## reaction BFBr₂⁺(g) → BBr₂(g) + F⁺(g)
ωB97M-V//ωB97X-D3(BJ) results
remark: not checked against measurements
D(0 K): 13.84 eV

## the gas-phase dissociation HfH(NMe2)⁺ → HfH + NMe2⁺
ωB97M-V//ωB97X-D3(BJ) results
remark: not checked against measurements; a ground state's spin is unsure; the ion is taken intact, though it has a lower isomer
D(0 K): 6.49 eV

## gas-phase dissociation AuMe(PH3)⁺ → Au(PH3) + CH3⁺
ωB97M-V//ωB97X-D3(BJ) results
remark: not checked against measurements
D(0 K): 4.64 eV

## gas-phase fragmentation of precursor ion Ge(SiCl₃)Cl₃⁺ to product ion GeCl₃⁺ and neutral SiCl₃
ωB97M-V//ωB97X-D3(BJ) results
remark: not checked against measurements
D(0 K): 1.45 eV

## gas-phase dissociation HfF4(NMe3)⁻ → HfF3(NMe3) + F⁻
ωB97M-V//ωB97X-D3(BJ) results
remark: not checked against measurements; the ion is at best metastable; a dipole-bound anion wouldn't show in this basis
D(0 K): 3.32 eV

## gas-phase fragmentation of precursor ion HfCl₄(OH₂)⁺ to product ion HfCl₄⁺ and neutral H₂O
ωB97M-V//ωB97X-D3(BJ) results
remark: not checked against measurements
D(0 K): 1.87 eV

## gas-phase dissociation Nb(vinyl)F4⁺ → NbF4 + C2H3⁺
ωB97M-V//ωB97X-D3(BJ) results
remark: not checked against measurements
D(0 K): 1.38 eV

## gas-phase dissociation AlH2(vinyl)⁻ → AlH2⁻ + C2H3
ωB97M-V//ωB97X-D3(BJ) results
remark: not checked against measurements
D(0 K): 3.06 eV

## gas-phase dissociation SiH(OMe)⁻ → Si(OMe)⁻ + H
ωB97M-V//ωB97X-D3(BJ) results
remark: not checked against measurements
D(0 K): 3.13 eV

## OH⁻ + SiCl fragmentation channel of gas-phase SiCl(OH)⁻
ωB97M-V//ωB97X-D3(BJ) results
remark: not checked against measurements
D(0 K): 3.99 eV

## gas-phase dissociation GaH2(OSiMe3)⁻ → GaH2⁻ + OSiMe3
ωB97M-V//ωB97X-D3(BJ) results
remark: not checked against measurements
D(0 K): 3.95 eV

## gas-phase dissociation SbH2(OMe)⁻ → SbH2⁻ + OCH3
ωB97M-V//ωB97X-D3(BJ) results
remark: not checked against measurements
D(0 K): 1.36 eV

## the gas-phase dissociation Hf(SiCl3)Cl3⁻ → HfCl3⁻ + SiCl3
ωB97M-V//ωB97X-D3(BJ) results
remark: not checked against measurements
D(0 K): 3.48 eV

## breakup of the free negative ion FeCl₂(CO)₂⁻ into FeCl(CO)₂⁻ and Cl fragments
ωB97M-V//ωB97X-D3(BJ) results
remark: not checked against measurements; spin-contaminated
D(0 K): 4.02 eV

## the gas-phase dissociation SnCl3(StBu)⁻ → SnCl3 + StBu⁻
ωB97M-V//ωB97X-D3(BJ) results
remark: not checked against measurements
D(0 K): 2.84 eV

## gas-phase elimination of an atomic chlorine anion from CoCl₂Br⁻ to leave CoClBr
ωB97M-V//ωB97X-D3(BJ) results
remark: not checked against measurements
D(0 K): 2.68 eV

## the gas-phase dissociation CrI2⁺ (rearranged) → CrI + I⁺
ωB97M-V//ωB97X-D3(BJ) results
remark: not checked against measurements; includes a large, rough spin-orbit shift
D(0 K): 3.71 eV

## gas-phase dissociation MeCp⁻ → C5H4 (SMILES [C]1C=CC=C1) + CH3⁻, parent molecule: methylcyclopentadienyl radical
ωB97M-V//ωB97X-D3(BJ) results
remark: not checked against measurements
D(0 K): 6.09 eV

## the gas-phase dissociation SiHFBr⁺ → SiHBr + F⁺
ωB97M-V//ωB97X-D3(BJ) results
remark: not checked against measurements
D(0 K): 14.56 eV

## gas-phase dissociation BMe(NEtMe)⁻ → BMe + NEtMe⁻
ωB97M-V//ωB97X-D3(BJ) results
remark: not checked against measurements; more diffuse functions might bind the anion more; the ion is at best metastable
D(0 K): 3.36 eV

## gas-phase dissociation WEtCl5⁺ (rearranged) → WCl5⁺ + C2H5
ωB97M-V//ωB97X-D3(BJ) results
remark: not checked against measurements
D(0 K): 2.50 eV

## the gas-phase dissociation InMe2(O2CH)⁻ (rearranged) → InMe(O2CH)⁻ + CH3
ωB97M-V//ωB97X-D3(BJ) results
remark: not checked against measurements
D(0 K): 1.26 eV

## gas-phase dissociation HfCl4(PMe3)⁻ → HfCl4⁻ + PMe3
ωB97M-V//ωB97X-D3(BJ) results
remark: not checked against measurements
D(0 K): 0.75 eV

## the gas-phase dissociation NHCl2⁻ (in loosely held pieces) → NCl2⁻ (as loosely held pieces) + H
ωB97M-V//ωB97X-D3(BJ) results
remark: not checked against measurements
D(0 K): 3.55 eV